DFT results

r2SCAN run on KO₆ScSn₂ in Amm2, lattice parameters set to KScTi₂O₆ values finished: hole effective mass mh* harmonically averaged over directions = 1.569 m_e
WC run on O₉TeW₂ in Cmmm, [100], [001] shear strain component = +1.5% finished: hole effective mass mh* harmonically averaged over directions = 1.768 m_e
PBE+D3(BJ) run on demicheleite-(Cl) (bismuth sulfide chloride) in Pnma, under biaxial strain of +1% in the (001) plane, other dimensions fixed finished: hole effective mass mh* harmonically averaged over directions = 0.798 m_e, E(ε) − E(0) = 0.843 meV/atom, mean in-plane stress σ∥ (positive = tensile) = 0.646 GPa
WC run on thenardite (sodium sulphate), (001) plane strained biaxially by +3% (remark: doubtful) finished: hole effective mass mh* harmonically averaged over directions = 5.744 m_e
PBEsol run on β-tridymite silicon dioxide in P6₃/mmc (remark: doubtful) finished: hole effective mass mh* harmonically averaged over directions = 1.458 m_e
r2SCAN run on alpha-silver orthovanadate, under biaxial strain of -2.25% in the (001) plane, other dimensions fixed finished: hole effective mass mh* harmonically averaged over directions = 1.149 m_e, E(ε) − E(0) = 6.949 meV/atom, mean in-plane stress σ∥ (positive = tensile) = -3.624 GPa
PBEsol run on Cd₅S₂Se₄Zn in P3m1 finished: hole effective mass mh* harmonically averaged over directions = 0.233 m_e
PBEsol run on Al₃BN₆Y₂ in Cm finished: hole effective mass mh* harmonically averaged over directions = 1.391 m_e
PBE run on HfO₈Ti₂Zr in Pm (remark: doubtful) finished: hole effective mass mh* harmonically averaged over directions = 6.589 m_e
PBE run on Hf₂O₈TiZr in Pmm2, (001) plane strained biaxially by -1% finished: hole effective mass mh* harmonically averaged over directions = 2.946 m_e, E(ε) − E(0) = 1.332 meV/atom, mean in-plane stress σ∥ (positive = tensile) = -1.006 GPa
PW91 run on Al₂MgO₆Zr in Imm2 finished: hole effective mass mh* harmonically averaged over directions = 1.285 m_e
LDA run on Br₂FRb in P4/mmm finished: hole effective mass mh* harmonically averaged over directions = 1.616 m_e
PBEsol run on Suzuki phase F₈Li₆Mg, under biaxial strain of +2% in the (110) plane, other dimensions fixed (remark: doubtful) finished: hole effective mass mh* harmonically averaged over directions = 3.268 m_e
PBE+D3(BJ) run on Mo4S4SeTe3 in Pm, +1% biaxial strain in the (001) plane, other dimensions held finished: hole effective mass mh* harmonically averaged over directions = 1.110 m_e, E(ε) − E(0) = 2.456 meV/atom, mean in-plane stress σ∥ (positive = tensile) = 2.063 GPa
PBEsol run on spinel cadmium aluminum selenide finished: hole effective mass mh* harmonically averaged over directions = 0.528 m_e
optB88-vdW run on BrFMg in P6₃/mmc, -1.2% uniaxial strain parallel to [11̄00] finished: hole effective mass mh* harmonically averaged over directions = 1.711 m_e, E(ε) − E(0) = -1.412 meV/atom, applied uniaxial stress (σ > 0 for tension) = -0.008 GPa
AM05 run on K2ClBr in R-3m finished: hole effective mass mh* harmonically averaged over directions = 1.792 m_e
r2SCAN+D3(BJ) run on CuH₁₂N₂O₆Sn in P1̄ finished: hole effective mass mh* harmonically averaged over directions = 2.646 m_e, maximum spin magnetic moment on a single atom = 0.645 μB
PW91 run on In2GaAl3P6 in Cm finished: hole effective mass mh* harmonically averaged over directions = 0.265 m_e
rev-vdW-DF2 run on Ge₂SeTe, isolated sheet, biaxially strained in plane by +2% finished: hole effective mass mh* harmonically averaged over directions = 0.203 m_e, E(ε) − E(0) = 5.872 meV/atom, average in-plane stress (tensile positive) = 2.122 N/m
LDA run on zinc silicon nitride in P3m1, +2% uniaxial strain parallel to [0001] finished: hole effective mass mh* harmonically averaged over directions = 0.706 m_e, E(ε) − E(0) = 4.955 meV/atom, applied uniaxial stress (σ > 0 for tension) = 7.763 GPa
LAK run on GaLuO₃ in P6₃/mmc finished: hole effective mass mh* harmonically averaged over directions = 1.123 m_e
PBE run on F₆NaTlZn₂ in Pmm2, P = 7.5 GPa (remark: doubtful) finished: hole effective mass mh* harmonically averaged over directions = 1.454 m_e
PBEsol run on cubic CaZrO3 in Pm-3m (remark: doubtful) finished: hole effective mass mh* harmonically averaged over directions = 1.264 m_e
PBE+D3(BJ) run on CdCl₄Mg in C2/m finished: hole effective mass mh* harmonically averaged over directions = 1.507 m_e, arithmetic mean of the Voigt and Reuss shear moduli = 10.88 GPa, isotropic Young's modulus in the Voigt–Reuss–Hill (VRH) scheme = 27.81 GPa
PBE run on YAlO3 in R32, +2.4% uniaxial strain along [1-100] (remark: doubtful) finished: hole effective mass mh* harmonically averaged over directions = 1.705 m_e
LDA run on cadmium(II) fluoride, isolated sheet finished: hole effective mass mh* harmonically averaged over directions = 1.522 m_e
SCAN run on BaO₆PbZr₂ in Amm2, P = 3 GPa finished: hole effective mass mh* harmonically averaged over directions = 1.632 m_e
PBEsol run on YInN2 in C2/m, C2/m order (remark: doubtful) finished: hole effective mass mh* harmonically averaged over directions = 0.485 m_e
PBEsol run on lithium indium oxide in R3̄m (remark: doubtful) finished: hole effective mass mh* harmonically averaged over directions = 1.115 m_e
rev-vdW-DF2 run on silicon carbide in P6̄m2 (remark: doubtful) finished: hole effective mass mh* harmonically averaged over directions = 0.726 m_e; vs measured: SiC (4H, P63mc): hole mass 1 m_e (300 K)
vdW-DF-cx run on ClCsGeI₂ in Pmm2 finished: hole effective mass mh* harmonically averaged over directions = 0.099 m_e